Within harmonic transition-state theory on rev-vdW-DF2, the H-transfer step from adsorbed CH2 to the Co(0001) surface, CH2* → CH* + H* (remark: this method missed its lab check on barriers) is found to have a log10 k_fwd (s⁻¹) at 200 °C of 11.6, a log10 k_fwd (s⁻¹) at 300 °C of 11.9, a log10 k_fwd (s⁻¹) at 400 °C of 12.1 and a log10 of the reverse rate constant in s⁻¹ at 300 °C, per site at unit coverages of 8.4. the reaction PH3* → PH2* + H* on Ru(0001) was studied in harmonic transition-state theory on r²SCAN+rVV10//rev-vdW-DF2 (remark: the same calculation in rev-vdW-DF2 missed its lab check on barriers; the saddle is mainly another motion than the bond's breaking), where its log10 k_fwd (s⁻¹) at 200 °C equals 11.5, its log10 k_fwd (s⁻¹) at 300 °C equals 11.6, its log10 k_fwd (s⁻¹) at 400 °C equals 11.6, its log10 of the reverse rate constant in s⁻¹ at 300 °C, per site at unit coverages equals -0.7 and its log₁₀ of the surface reaction probability per collision from the gas phase at 300 °C equals 0.0. the ALD surface step Ti(C2H5)Cl3* + H* → TiCl3* + C2H6* on the Al-terminated γ-TiAl(110) slab was studied in harmonic transition-state theory on r²SCAN+rVV10//rev-vdW-DF2 (remark: the same calculation in rev-vdW-DF2 missed its lab check on barriers; a much lower path may exist; the slab's lower magnetic state isn't used), where its log10 of the forward rate constant in s⁻¹ at 200 °C, per site at unit coverages equals -1.2, its log10 of the forward rate constant in s⁻¹ at 300 °C, per site at unit coverages equals 1.4 and its log10 of the forward rate constant in s⁻¹ at 400 °C, per site at unit coverages equals 3.3. Within harmonic transition-state theory on RPBE//rev-vdW-DF2, the formation of CH3C* and an adsorbed hydrogen atom from CH3CH* on silicon-terminated C49-type TiSi2(021) (Miller indices for a < c < b) is found to have a log10 k_fwd (s⁻¹) at 200 °C of 5.8, a log10 k_fwd (s⁻¹) at 300 °C of 7.0, a log10 k_fwd (s⁻¹) at 400 °C of 7.9 and a log10 of the reverse rate constant in s⁻¹ at 300 °C, per site at unit coverages of 3.9. Within harmonic transition-state theory on RPBE//rev-vdW-DF2, splitting of chemisorbed SiBr2Cl into adsorbed SiBr2 and a chlorine adatom on Si-terminated Mo3Si(110) is found to have a log10 k_fwd (s⁻¹) at 200 °C of 8.1, a log10 k_fwd (s⁻¹) at 300 °C of 8.9, a log10 k_fwd (s⁻¹) at 400 °C of 9.5 and a log10 of the reverse rate constant in s⁻¹ at 300 °C, per site at unit coverages of 10.2. Ir(CH2CHCH2)(CO)3* → Ir(CO)3* + CH2CHCH2* on Si-terminated IrSi(011) (b < a < c) was studied in harmonic transition-state theory on rev-vdW-DF2 (remark: this method missed its lab check on barriers), where its log10 k_fwd (s⁻¹) at 200 °C equals 10.6, its log10 k_fwd (s⁻¹) at 300 °C equals 11.1, its log10 k_fwd (s⁻¹) at 400 °C equals 11.5, its log10 of the reverse rate constant in s⁻¹ at 300 °C, per site at unit coverages equals 1.6 and its log₁₀ of the surface reaction probability per collision from the gas phase at 300 °C equals 0.0. Within harmonic transition-state theory on r²SCAN+rVV10//rev-vdW-DF2, the surface reaction Mo(NH2)Cl(ads) → Mo(NH)Cl(ads) + H(ads) on the Mo/N-terminated (001) plane of β-Mo2N (remark: the same calculation in rev-vdW-DF2 missed its lab check on barriers; the program warned about an electronic state) is found to have a log10 k_fwd (s⁻¹) at 200 °C of 2.2, a log10 k_fwd (s⁻¹) at 300 °C of 4.2 and a log10 k_fwd (s⁻¹) at 400 °C of 5.6. Within harmonic transition-state theory on rev-vdW-DF2, C2_ads → 2 C_ads on CoSi2(111) (Si-term.) (remark: this method missed its lab check on barriers; the saddle has no imaginary mode on a rigid slab; the barrier may be too low, as DFT didn't follow the whole path) is found to have a log10 k_fwd (s⁻¹) at 200 °C of -10.0, a log10 k_fwd (s⁻¹) at 300 °C of -6.0 and a log10 k_fwd (s⁻¹) at 400 °C of -3.2.